DFT results

HfGe3O8 [P-1, no. 2], P-1 configuration, 41% heteroatomic pairs by HSE06 => energy relative to the P2 order -1.181 meV/atom
Hf2ZrSnS8 [P2/m] by SevenNet-l3i5+D3(BJ) (machine-learned potential) => energy relative to the P2 order 0.038 meV/atom
In2AlGaP2As2 [P1, no. 1] by r2SCAN => energy relative to the P2 order 6.027 meV/atom